Simulation summary

Si, V_Si-Ga_Si pair, charge -1, spin 1, about C3v symmetry, nucleus: Si with 4 Si at 2.36 to 2.37 Å, 3.98 Å from the atom with the most spin, mean of 3 alike by HSE06 hybrid DFT (remark: the isotropic part lacks core polarization) → isotropic ²⁹Si hyperfine parameter A_iso -10.3 MHz, anisotropic ²⁹Si hyperfine constant b (A∥ = a + 2b) -1.63 MHz
α-quartz SiO2 [P3221], F on O's site next to a vacancy of Si, charge -2, spin 1/2, about C1 symmetry, nucleus: Si with 4 O at 1.61 to 1.62 Å, 4.23 Å from the atom with the most spin by PBEsol on HSE06 geometries (remark: HSE06, which gave the structure, may spread the hole too far; the isotropic part lacks core polarization) → isotropic ²⁹Si hyperfine parameter A_iso -5.42 MHz, anisotropic ²⁹Si hyperfine constant b (A∥ = a + 2b) -0.59 MHz